First-principles data

With DFT-PBEsol, we obtain for AgAu [P4/mmm] a volume of 16.8 Å³/atom.
With DFT-PBEsol, we obtain for La₂Mg₇Cd [C222] a volume of 26.3 Å³/atom.
Calculations on HfZrBr₄Cl₄ [P2] with PET-OMAD-S+D3(BJ) (machine-learned potential) yield a volume of 27.7 Å³/atom.
Calculations on SiC₇ [P4̄3m] with MACE-MPA-0 (machine-learned potential) yield a volume of 6.8 Å³/atom.